Crystal & Case & Theory & Remark & Segregation energy from its most stable site in bulk Ir (negative if bound) (most stable site) [eV] \\
\hline
Cl-doped Σ3 (111)[1-10] coherent twin grain boundary of fcc Ir & GB solute coverage = 1.3 atoms nm⁻² & RPBE & the same calculation in r2SCAN missed its lab check & -0.16 \\